Computed values

Q: What does r²SCAN ΔSCF give for the Cu-Lu pair (Cuᵢ–Lu_Hf) in m-HfO₂ (charge -2, atom: Lu with 7 O at 2.20 to 2.33 Å and 1 Cu at 2.60 Å, part of the defect) (remark: such values missed their lab check, which had only other elements)?
A: The ΔE_B(Lu 4d) relative to Lu_Hf (q = -1) is -0.10 eV, the initial-state contribution to the Lu 4d core-level shift relative to substitutional Lu on the Hf site in charge state -1 is 0.09 eV and the final-state contribution to the Lu 4d core-level shift relative to Lu on the Hf site in charge state -1 is -0.19 eV.